First-principles data

DyCoSi (space group Pnma), (201) surface / r2SCAN / work function Φ: 3.66 eV
cubic MoAl₁₂ (100) (space group Im3̄, no. 204) / r2SCAN / work function Φ: 4.11 eV
orthorhombic GaZrSe (100) (space group Pnma, no. 62) / r2SCAN+rVV10 / work function Φ: 4.05 eV
rhombohedral KZrSe₂ (101̄4) (space group R3̄m, no. 166) / r2SCAN / work function Φ: 2.89 eV
La3Pb (space group Pm-3m), (110) surface / PBE / work function Φ: 2.78 eV
TiRh (space group P4/mmm), (110) surface / r2SCAN+rVV10 / work function Φ: 4.34 eV
BaYbSbH (space group P4/nmm), (001) surface / r2SCAN+rVV10 / work function Φ: 1.64 eV
cubic Er₂Pt (110) (space group Fm3̄m, no. 225) / r2SCAN / work function Φ: 2.85 eV
hexagonal Nb₅Ga₄ (101̄0) (space group P6₃/mcm, no. 193) / r2SCAN / work function Φ: 4.71 eV
orthorhombic SrLa₂Rh₃Si₃ (001) (space group Pmmn, no. 59) / r2SCAN+rVV10 / work function Φ: 2.61 eV
orthorhombic ReOs (011) (space group Pmma, no. 51) / PBE / work function Φ: 4.78 eV
Au2ZrAl (space group Fm-3m), (211) surface / r2SCAN / work function Φ: 4.07 eV
hexagonal BaAu₂ (101̄2) (space group P6/mmm, no. 191) / PBE / work function Φ: 3.07 eV
hexagonal LiPt (101̄2) (space group P6₃/mmc, no. 194) / PBE / work function Φ: 4.05 eV
orthorhombic NbPtSi (112) (space group Pnma, no. 62) / r2SCAN / work function Φ: 4.72 eV
CsPd4Sb4 (space group P2/m), (001) surface / r2SCAN+rVV10 / work function Φ: 2.60 eV